formula & system & functional & remark & result \\
\hline
M-phase (P21/c) HfO2 (001) film with 6 layers of metal ions and vacuum on both sides & both in-plane lattice parameters strained by +1.5%, bare faces & HSE06 on r2SCAN+rVV10 geometries & not checked against measurements & surface energy (mean of both faces, relative to the equally strained crystal) 1.65 J/m²; energy relative to the bulk monoclinic (P21/c) phase without strain 486.9 meV per cation; energy of the equally strained crystal that it was cut from relative to the bulk monoclinic (P21/c) phase without strain 21.5 meV per cation; magnitude of the difference between its faces' vacuum levels 0.00 eV \\
M-phase (P21/c) ZrO2 (011) film with 8 layers of metal ions and vacuum on both sides & with 1 NH in place of 1 O per face in a 38 Å² surface unit cell & one-shot HSE06 on r2SCAN+rVV10 orbitals and geometries & not checked against measurements & surface energy (mean of both faces, relative to the crystal and free NH3 and H2O at 0 K) 1.91 J/m²; energy relative to the bulk monoclinic (P21/c) phase and free NH3 and H2O at 0 K 566.6 meV per cation; energy change from the bare film (per O replaced by NH, taking up NH3 and giving off H2O, negative if favorable) 1.014 eV \\
a free-standing (-101) film of 8 cation layers cut from monoclinic (P21/c) Hf0.5Zr0.5O2 & Hf and Zr in alternate planes, with 1 × (O replaced by 2 F) on each face per 35 Å² cell & LDA on r2SCAN+rVV10 geometries & not checked against measurements & surface energy (mean of both faces, relative to the crystal and free HF and H2O at 0 K) 0.39 J/m²; energy relative to the bulk monoclinic (P21/c) phase and free HF and H2O at 0 K 107.8 meV per cation; energy change from the bare film (per O replaced by 2 F, taking up HF and giving off H2O, negative if favorable) -2.588 eV; magnitude of the difference between its faces' vacuum levels 0.00 eV \\